First-principles data

At the PBE level, Al2 Li1 Na1 O4 (space group C2221) shows a directional harmonic mean hole mass ⟨1/m_h*⟩⁻¹ of 2.758 m_e and a mixing enthalpy with respect to P41212 LiAlO2 and P41212 NaAlO2 of 21.04 meV atom⁻¹.
At the HSE06@PBE level, Mg1 Se2 Zn1(11-20) (space group P3m1) (8.3 Å thick film) shows an EA of 3.5 eV.